First-principles data

Calculations on purple plague (AuAl2) (Fm-3m, No. 225) with HSE06 (remark: not checked against measurements) yield a Fermi surface area (both spin channels included) of 30.2 Å⁻², a Fermi velocity averaged over the Fermi surface of 13.6 ×10⁵ m/s and a density of states at the Fermi level of 0.267 states/(eV atom).

Calculations on the gas-phase ligand exchange BCl3 + AlH(CH3)2 → BHCl2 + Al(CH3)2Cl with ωB97M-V//ωB97X-D3(BJ) (remark: not checked against measurements) yield a H(TS) − ΣH(isolated starting reactants) at 298 K for step 2 of 2 on the singlet path of -111.1 kJ/mol.

With r²SCAN, we obtain for an O atom (neighbours Ga at 1.81 Å (which has 3 O), In at 2.05 Å (6 O), In at 2.11 Å (5 O); 2.64 Å from the defect) at an O vacancy (charge +1; the missing O was bonded to 1 In, 1 Ga and 1 Zn; nearest metals Ga at 1.7 Å, Zn at 1.9 Å, In at 2.1 Å, In at 3.2 Å and Ga at 3.3 Å) in non-crystalline In–Ga–Zn oxide with [In]:[Ga]:[Zn] = 4:2:3 (remark: a learned potential made the glass; this form is never the stable one in HSE06) a spin-up minus spin-down s-electron count in the atomic PAW sphere of 0.005 electrons and a p-orbital spin population in the atom's PAW sphere of 0.071 electrons.

Calculations on tetrakis(dimethylamido)molybdenum adsorbed on Mo(110) (clean surface) (1.12 nm² cell) with r²SCAN+rVV10 (remark: the adsorbed molecule has a nearly broken bond) yield an adsorption-induced dipole moment per cell, positive if its positive end points away from the surface of 1.07 e Å, a work function change ΔΦ on adsorption of -1.78 eV, a ΔE_ZPE of adsorption of 0.03 eV and a molar entropy of adsorption (harmonic) at 250 °C and 1 bar of -273 J/(mol K).

With HSE06 (relaxed in HSE06), we obtain for amorphous In2O3 containing an O_i defect (at a site where it rests at charge 0 as a peroxide ion, with O bonded to In at 2.24 Å, In at 2.37 Å, In at 2.47 Å, and O bonded to In at 2.28 Å, In at 2.29 Å, In at 2.31 Å) (remark: a learned potential made the glass; not checked against measurements, and a related check on crystals missed; one site in one model) a (-1/0) charge transition level below the CBM of 0.13 eV, a (-2/-1) charge transition level below the CBM of 0.75 eV, a (-2/0) charge transition level above the VBM of 1.78 eV, a (-1/0) charge transition level above the VBM of 2.08 eV and a (-2/-1) charge transition level above the VBM of 1.47 eV.

With PBE0-D3(BJ)//ωB97X-D3(BJ), we obtain for the gas-phase dissociative ionization e⁻ + Co(allyl)(CO)2 → Co(allyl)(CO)⁺ + CO + 2 e⁻ (remark: not checked against measurements; the double hybrid and the other functionals disagree) a reaction threshold energy from thermochemistry at 0 K of 8.49 eV.

Calculations on a Zn atom (bonded to 4 O at 1.90 to 2.15 Å) in a-InZnO (In:Zn = 1:2) (defect-free, quenched sample 2) with LAK on r²SCAN geometries (remark: such values missed their lab check; a learned potential made the glass) yield a ⁶⁷Zn quadrupole coupling constant (C_Q) of 26.2 MHz.

With r²SCAN+rVV10, we obtain for the etch step (*Ge)(*GeF)(*Si)SiF + HF(g) → (*GeF)(*Si)SiF2 + *GeH (HF breaking the Si-Ge back bond) on dimerized Si0.5Ge0.5(100)-(2×1) with all dimer atoms singly capped by fluorine (at the Si that starts bonded to F at 1.59, Si at 2.35, Ge at 2.39 and Ge at 2.47 Å, whose 2.39 Å bond breaks, 1.22 nm² cell) (remark: not checked against measurements; one random arrangement of the alloy) an adsorption energy E_ads before reaction (negative = exothermic) of -0.57 eV and an energy of reaction (infinitely separated reactants to product) of -0.67 eV.

With r²SCAN, we obtain for an In atom (neighbours O at 2.09, 2.09, 2.10, 2.19 and 2.51 Å; nearest metal Zn at 3.16 Å; 4.92 Å from the defect) at an O vacancy (charge +1; the missing O was bonded to 2 In and 2 Zn; nearest metals In at 2.0 Å, Zn at 2.1 Å, In at 2.5 Å, Zn at 2.6 Å and Zn at 3.4 Å) in amorphous In-Zn oxide (In:Zn = 1:5) (remark: not checked against measurements; a learned potential made the glass; it may ionize in a larger cell; this method's Ga and In couplings were 30 to 70% too small in two measured radicals; the isotropic part lacks core polarization; this form is never the stable one in HSE06) a ¹¹⁵In Fermi contact hyperfine coupling of 91.5 MHz, a smallest-magnitude eigenvalue of the In-115 hyperfine matrix of 90.6 MHz, an intermediate-magnitude principal value of the ¹¹⁵In hyperfine tensor of 90.7 MHz and a largest-magnitude principal value of the ¹¹⁵In hyperfine tensor of 93.4 MHz.

With LAK on r²SCAN geometries, we obtain for an In atom (bonded to 5 O at 2.09 to 2.35 Å) in low-density non-crystalline InGaZnO4 (mass density 5.24 g/cm³) (defect-free, quenched sample 7) (remark: such values missed their lab check, which had only other elements; a learned potential made the glass; the sign means little, as η is near 1) a C_Q(¹¹⁵In) of -224 MHz.

With HSE06 on r²SCAN geometries, we obtain for the deformation-type intrinsic stacking fault (I2) on (0001) in BeO (P6_3mc, No. 186) (under 2% compressive biaxial strain in the plane) an electron potential-energy step across the fault, towards the cation face of -0.208 eV.

Calculations on the band of the O-H stretch of hydrogen-bonded OH bonded to Si (the 2nd highest in wavenumber of 3 such; one mode per cell) at the reacting site after the step O-H* + SiMe3(NMe2) → O-SiMe2(NMe2)* + CH4 on a-SiO2 (4.1 OH/nm²) (1.5 nm² cell) with PBEsol (remark: not checked against measurements; one small patch, and a learned potential made the glass; the product may have lower forms) yield an IIR per cell (E ⊥ surface) of 4.3 km/mol.

With PBEsol + Landauer transport, we obtain for the asymmetric tilt GB with tilt axis [110], misorientation angle 24.7° and boundary planes (-6 6 5) and (-7 7 1) in CsCl-type RuAl (remark: the same calculation in r2SCAN missed its lab check on pure metals' clean boundaries) a resistance-area product of 1.09 fΩ m², a mean probability of electron backscattering into the (-6 6 5) grain for incidence from that grain of 60.3 %, a mean probability of electron backscattering into the (-7 7 1) grain for incidence from that grain of 59.8 % and a ballistic Landauer conductance per unit area of 0.5486 ×10¹⁵ S/m².

Calculations on the aqueous cleavage of the Si-O bond of Si(OH)3-OH by NH2O⁻ (3 further explicit waters, etchant at 1 mol/L, associative path) with B3LYP-D4/C-PCM (remark: this method missed its lab check) yield a Gibbs free energy rise ΔG (25 °C, between the two barrier-defining points of ωB97M-V) of 91.4 kJ/mol.

Calculations on L12 Ni3Sn (Pm-3m, No. 221) (r2SCAN structure) with PBEsol yield a product of bulk resistivity and electron mean free path, ρ₀λ, for constant mean free path of 32.2 ×10⁻¹⁶ Ω m².

With B3LYP-D4/C-PCM, we obtain for the first intermediate in the aqueous cleavage of the Si-N bond of Si(NH2)3-NHSiH3 (a cluster model of silicon nitride) by H3PO4 with H3O⁺ (3 further explicit waters, etchant at 1 mol/L, its parts already together, associative path; at this point: adduct) a distance between the central Si and the leaving N of 1.721 angstrom, a new Si–O bond length of 1.692 angstrom and an entering group–reaction centre–leaving group bond angle of 118 °.

Calculations on a 5-layer stack of MoS2 in AbA BcB CbC BaB AcA stacking (sites lettered from the bottom, anions in capitals) with r²SCAN+rVV10 (remark: not checked against measurements) yield a ΔV (electrostatic potential averaged over atomic sites, layer 5 − layer 4, counted from the bottom) of -62.8 mV and an interlayer charge transfer (electrons moving from layer 4 up to layer 5) of 1.79 ×10¹² cm⁻².

Calculations on the gas-phase reaction Zr(NMe2)(OMe)3 → ZrH(OMe)3 + MeN=CH2 with transition-state theory on ωB97M(2)//PBE0-D3(BJ) (remark: not checked against measurements; the saddle lies below the separated products) yield a common logarithm of the unimolecular rate coefficient in the high-pressure limit (s⁻¹), 200 °C of -6.7, a common logarithm of the unimolecular rate coefficient in the high-pressure limit (s⁻¹), 300 °C of -3.3 and a common logarithm of the unimolecular rate coefficient in the high-pressure limit (s⁻¹), 400 °C of -0.9.

With rev-vdW-DF2 on r²SCAN+rVV10 geometries, we obtain for one NH3 molecule in hydrogenated amorphous carbon (a-C:H) with 36% H (modelled as C96H54) (remark: not checked against measurements; the glass is a bond-switching model; for the intact gas, which may also react with the glass) an insertion energy at the most favorable site (from the gas phase, negative when bound, median across 5 cells) of -0.44 eV.

Calculations on an O atom (bonded to 1 In, 1 Ga and 1 Zn; 1.79 Å from the defect) at interstitial H (charge -1; as a hydroxyl; nearest metals Zn at 2.4 Å, In at 2.7 Å, In at 2.8 Å, Ga at 2.9 Å and In at 3.1 Å) in non-crystalline In–Ga–Zn oxide with [In]:[Ga]:[Zn] = 2:2:1 with HSE06 on r²SCAN geometries (remark: such values missed their lab check; a learned potential made the glass; metals trap two of the electrons, and in HSE06 such forms are almost never as stable as charge +1) yield a ¹⁷O quadrupole coupling C_Q (eQV_zz/h) of 4.09 MHz.

With HSE06-D3(BJ)//r²SCAN+rVV10, we obtain for the reaction AlBr2* + F* + HBr(g) → AlBr3* + HF(g) at a top Al atom (originally bonded to 3 F and 3 O) on fluorinated α-Al2O3(0001) with 10.2 F/nm² (in a rebuilt form of the surface, 1.37 nm² cell) (remark: not checked against measurements; a state may be metastable; the starting site has a lower form; the surface has many rebuilt forms, and lower ones may exist) a reaction energy of the ligand uptake step of 0.23 eV.

Calculations on the reaction Si-C + NH3 → Si-NH2 + H-C of one molecule with one Si-C bond in non-crystalline silicon oxycarbide containing 9 atom % C but no H (simulation cell Si42C10O64) (at one 1.89 Å bond picked as typical, with the attacked Si bonded to 3 O and 1 C, and the leaving C to 4 Si at angles of 107°, 114° and 117° to the bond) with r²SCAN on r²SCAN+rVV10 geometries (remark: not checked against measurements; the glass is a bond-switching model; other bonds change too) yield an energy of the pre-reaction complex relative to the gas-phase molecule and the bare glass of 0.27 eV.

With r²SCAN+rVV10, we obtain for a single Sr adatom on freestanding graphene with a four-atom hole (one C and its three neighbours) passivated by one H per rim atom (6 rim atoms) (remark: not checked against measurements; leaving the opening costs more) a barrier to cross the sheet from its landing position of 0.91 eV.

Calculations on the gas-phase reaction MnCp(CO)2(PMe3) → MnCp(CO)2 + PMe3 with a collision-limit estimate on PBE0-D3(BJ) (remark: not checked against measurements; a ground state's spin is unsure) yield a common logarithm of an upper bound on the high-pressure-limit rate constant in s⁻¹ at 200 °C of -1.2, a common logarithm of an upper bound on the high-pressure-limit rate constant in s⁻¹ at 300 °C of 2.6 and a common logarithm of an upper bound on the high-pressure-limit rate constant in s⁻¹ at 400 °C of 5.3.